First-principles data

NiYBC [P4/nmm] by r²SCAN -> spin polarisation of the current, negative for the minority spin 0.0 %, lowest plasma frequency of any direction 3.26 eV, highest plasma frequency of any direction 3.43 eV, resistivity times mean free path 26.4 10⁻¹⁶ Ω m², resistivity times mean free path, along the best axis 26.4 10⁻¹⁶ Ω m², resistivity times mean free path, along the worst axis 26.4 10⁻¹⁶ Ω m²
Li5B4C6 [C2/m] by r2SCAN+rVV10 -> spin polarisation of the current, negative for the minority spin 0.0 %, root-mean-square Fermi velocity 5.32 10⁵ m/s, lowest plasma frequency of any direction 2.13 eV, resistivity times mean free path 26.8 10⁻¹⁶ Ω m², resistivity times mean free path, along the best axis 17.3 10⁻¹⁶ Ω m², resistivity times mean free path, along the worst axis 61.1 10⁻¹⁶ Ω m²
tungsten nickel phosphide W$_{3}$NiP$_{2}$ [P2$_{1}$/m] by r²SCAN -> spin polarisation of the current, negative for the minority spin 0.0 %, lowest plasma frequency of any direction 2.16 eV, highest plasma frequency of any direction 3.88 eV, resistivity times mean free path 15.6 10⁻¹⁶ Ω m², resistivity times mean free path, along the best axis 10.8 10⁻¹⁶ Ω m², resistivity times mean free path, along the worst axis 30.5 10⁻¹⁶ Ω m²
inverse perovskite InLa$_{3}$N by r²SCAN -> spin polarisation of the current, negative for the minority spin 0.0 %, lowest plasma frequency of any direction 3.09 eV, highest plasma frequency of any direction 3.09 eV, resistivity times mean free path 24.9 10⁻¹⁶ Ω m², resistivity times mean free path, along the best axis 24.9 10⁻¹⁶ Ω m², resistivity times mean free path, along the worst axis 24.9 10⁻¹⁶ Ω m²
In-Sn compound In$_{5}$Sn$_{3}$ [Cmcm] by r²SCAN -> spin polarisation of the current, negative for the minority spin 0.0 %, lowest plasma frequency of any direction 1.71 eV, highest plasma frequency of any direction 5.20 eV, resistivity times mean free path 22.7 10⁻¹⁶ Ω m², resistivity times mean free path, along the best axis 15.5 10⁻¹⁶ Ω m², resistivity times mean free path, along the worst axis 94.9 10⁻¹⁶ Ω m²
Mg-In compound Mg$_{2}$In [P-62m] by r²SCAN -> spin polarisation of the current, negative for the minority spin 0.0 %
hexagonal PrRh2IrB2 [P6/mmm, #191] by r2SCAN+rVV10 -> spin polarisation of the current, negative for the minority spin 0.0 %, root-mean-square Fermi velocity 5.10 10⁵ m/s, lowest plasma frequency of any direction 2.97 eV, resistivity times mean free path 12.3 10⁻¹⁶ Ω m², resistivity times mean free path, along the best axis 5.9 10⁻¹⁶ Ω m², resistivity times mean free path, along the worst axis 26.8 10⁻¹⁶ Ω m²
tantalum sulfide TaS$_{3}$ [P2$_{1}$/m] by r2SCAN+rVV10 -> spin polarisation of the current, negative for the minority spin 0.0 %, root-mean-square Fermi velocity 9.32 10⁵ m/s, lowest plasma frequency of any direction 1.31 eV, resistivity times mean free path 19.4 10⁻¹⁶ Ω m², resistivity times mean free path, along the best axis 9.2 10⁻¹⁶ Ω m², resistivity times mean free path, along the worst axis 127.1 10⁻¹⁶ Ω m²
TaReC2 [P-6m2] by r²SCAN -> spin polarisation of the current, negative for the minority spin 0.0 %, lowest plasma frequency of any direction 1.72 eV, highest plasma frequency of any direction 1.90 eV, resistivity times mean free path 63.6 10⁻¹⁶ Ω m², resistivity times mean free path, along the best axis 62.2 10⁻¹⁶ Ω m², resistivity times mean free path, along the worst axis 64.3 10⁻¹⁶ Ω m²
nickel niobium telluride NiNbTe$_{5}$ [Cmcm] by r2SCAN+rVV10 -> spin polarisation of the current, negative for the minority spin 0.0 %, root-mean-square Fermi velocity 5.95 10⁵ m/s, lowest plasma frequency of any direction 1.39 eV, resistivity times mean free path 36.4 10⁻¹⁶ Ω m², resistivity times mean free path, along the best axis 21.3 10⁻¹⁶ Ω m², resistivity times mean free path, along the worst axis 115.7 10⁻¹⁶ Ω m²
TiNi2Si2 [I4/mmm] by r²SCAN -> spin polarisation of the current, negative for the minority spin -1 %, lowest plasma frequency of any direction 3.86 eV, highest plasma frequency of any direction 5.55 eV, resistivity times mean free path 10.1 10⁻¹⁶ Ω m², resistivity times mean free path, along the best axis 7.0 10⁻¹⁶ Ω m², resistivity times mean free path, along the worst axis 12.9 10⁻¹⁶ Ω m²
manganese nickel phosphide MnNiP [P-62m] by r²SCAN -> spin polarisation of the current, negative for the minority spin 0.0 %, lowest plasma frequency of any direction 1.59 eV, highest plasma frequency of any direction 2.00 eV, resistivity times mean free path 37.5 10⁻¹⁶ Ω m², resistivity times mean free path, along the best axis 33.1 10⁻¹⁶ Ω m², resistivity times mean free path, along the worst axis 51.1 10⁻¹⁶ Ω m²
copper thorium telluride CuTh$_{2}$Te$_{6}$ [Pm] by r2SCAN+rVV10 -> spin polarisation of the current, negative for the minority spin 0.0 %, root-mean-square Fermi velocity 13.47 10⁵ m/s, lowest plasma frequency of any direction 0.18 eV, resistivity times mean free path 44.9 10⁻¹⁶ Ω m², resistivity times mean free path, along the best axis 15.0 10⁻¹⁶ Ω m², highest plasma frequency 6.64 eV
B19 Mg$_{0.5}$Cd$_{0.5}$ by r²SCAN -> spin polarisation of the current, negative for the minority spin 0.0 %
LiW4O8 [P-4] by r²SCAN -> spin polarisation of the current, negative for the minority spin 0.0 %, lowest plasma frequency of any direction 2.86 eV, highest plasma frequency of any direction 6.04 eV, resistivity times mean free path 20.2 10⁻¹⁶ Ω m², resistivity times mean free path, along the best axis 11.5 10⁻¹⁶ Ω m², resistivity times mean free path, along the worst axis 32.6 10⁻¹⁶ Ω m²
scandium molybdenum boride ScMo$_{2}$B$_{4}$ [Immm] by r²SCAN -> spin polarisation of the current, negative for the minority spin 0.0 %, lowest plasma frequency of any direction 3.87 eV, highest plasma frequency of any direction 4.70 eV, mean product of resistivity and mean free path 15.3 10⁻¹⁶ Ω m², resistivity times mean free path, along the best axis 13.5 10⁻¹⁶ Ω m², resistivity times mean free path, along the worst axis 19.7 10⁻¹⁶ Ω m²